Simulation summary

When a surface O atom (bonded to 2 Zr, and to Hf of the adsorbate; 0.2 Å below the adsorbate-free surface's top heavy atom; O-Zr 2.05 to 2.13 Å, O-adsorbate Hf 2.04 Å; one of 2 alike) beside the adsorbed product of the step O-H* + O-Hf(C5H5)(NMe2)2* → (O)2Hf(C5H5)(NMe2)* + HNMe2 (earlier: HfCp(NMe2)3 binds at O-H and loses NMe2 as HNMe2) on hydroxylated monoclinic ZrO2(001), with 7.5 bridging OH per nm² (coverage 0.93 per nm²) is calculated with r²SCAN ΔSCF on r²SCAN+rVV10 geometries (remark: its lab check passed, but had no case like this; the product may have lower forms), the BE(O 1s) relative to E_vac of the surface prior to adsorption (single-line experimental calibration) is 534.79 eV, the ΔE_B(O 1s) relative to the substrate line is -0.23 eV, the O 1s XPS shift due to initial-state effects, measured from the substrate's own peak is -0.35 eV and the core-hole screening contribution to the O 1s BE shift relative to the substrate signal is 0.12 eV.
When a surface O atom (bonded to H and Si, and to Mg of the adsorbate; level with the adsorbate-free surface's top heavy atom; one of 2 alike) beside the adsorbed product of the step O-Mg(C5H5)* + O3 → O-Mg(C5H5O3)* (earlier: MgCp2 binds at O-H and loses Cp as CpH) on α-cristobalite SiO2(101) with 4.9 single silanols per nm² (coverage 0.61 per nm²) is calculated with PBEsol ΔSCF on r²SCAN+rVV10 geometries (remark: its lab check passed, but had no case like this; the product may have lower forms), the BE(O 1s) relative to E_vac of the surface prior to adsorption (single-line experimental calibration) is 539.00 eV and the ΔE_B(O 1s) relative to the substrate line is 1.06 eV.
When a surface O atom (bonded to 2 Hf, and to C of the adsorbate; level with the adsorbate-free surface's top heavy atom) beside intact adsorbed dicobalt hexacarbonyl tert-butylacetylene on clean monoclinic HfO2(-111) surface (θ = 0.76 nm⁻²) is calculated with HSE06 ΔSCF on r²SCAN+rVV10 geometries (remark: its lab check passed, but had no case like this; at best metastable, as a reacted form is lower), the BE(O 1s) relative to E_vac of the surface prior to adsorption (single-line experimental calibration) is 536.67 eV and the ΔE_B(O 1s) relative to the substrate line is 1.19 eV.
When an O atom (bonded to 1 Si at 1.57 Å and 1 La at 2.24 Å with an angle of 120°; bonded to the added La; 3.5 Å into the amorphous SiO2 from the electrode's outer plane) at La on Si's site (3.9 Å into the amorphous SiO2 from the electrode's outer plane) in a stack of a-SiO2 between two Mo(110) contacts (1.8 extra O/nm²) is calculated with PBEsol ΔSCF on r²SCAN geometries (remark: atoms' shifts narrowly missed their lab check; one small model of the interface; the stack has a lower, rebuilt form; includes a wider rearrangement of the stack; atoms move off their sites; the oxide's binding energies are probably too high), the O 1s BE (vs. E_F, calibrated to one measured line) is 529.86 eV.
We ran r²SCAN ΔSCF on r²SCAN+rVV10 geometries on a surface O atom (bonded to 2 Ga, and to Zn of the adsorbate; 1.8 Å below the adsorbate-free surface's top heavy atom; one of 2 alike) beside the adsorbed product of the step O-H* + O-ZnEt* → (O)2Zn* + C2H6 (earlier: ZnEt2 binds at O-H and loses Et as C2H6) on hydroxylated β-Ga2O3(010), with 5.8 terminal OH and 5.8 bridging OH per nm² (coverage 0.73 per nm²) (remark: its lab check passed, but had no case like this; the product may have lower forms) and found that its BE(O 1s) relative to E_vac of the surface prior to adsorption (single-line experimental calibration) is 535.35 eV, its ΔE_B(O 1s) relative to the substrate line is -0.39 eV, its O 1s XPS shift due to initial-state effects, measured from the substrate's own peak is -0.47 eV and its core-hole screening contribution to the O 1s BE shift relative to the substrate signal is 0.08 eV.
We ran r²SCAN ΔSCF on r²SCAN+rVV10 geometries on an O atom (in Cl3MoO; bonded to Mo) of the adsorbed product of the step MoOCl4 → MoOCl3* + Cl* on adsorbate-free Rh (111) facet (θ = 1.01 nm⁻²) (remark: its lab check passed, but had no case like this; the product may have lower forms) and found that its O 1s binding energy (referenced to the Fermi level, calibrated to one measured line) is 529.83 eV.
We ran LAK ΔSCF on r²SCAN geometries on an O atom (bonded to 2 Hf at 1.97 to 2.12 Å and 1 La at 2.25 Å; bonded to the added La; 4.4 Å into the monoclinic HfO2(010) from the electrode's outer plane) at La on Hf's site (2.8 Å into the monoclinic HfO2(010) from the electrode's outer plane) in a stack of m-phase HfO2(010) film between TiN(001) contacts with 3.7 added oxygen atoms per square nanometer (remark: atoms' shifts narrowly missed their lab check; one small model of the interface; the oxide's binding energies are probably too high) and found that its O 1s BE (vs. E_F, calibrated to one measured line) is 530.06 eV.
We ran r²SCAN ΔSCF on r²SCAN+rVV10 geometries on an O atom (in O3Ru; bonded to Ru, and to P and In of the surface) of reacted RuO4 (split into O3Ru (on In and P) and O (on In and P)) on bare (110) face of InP (θ = 0.68 nm⁻²) (remark: its lab check passed, but had no case like this; other products may be lower) and found that its BE(O 1s) relative to E_vac of the surface prior to adsorption (single-line experimental calibration) is 536.57 eV.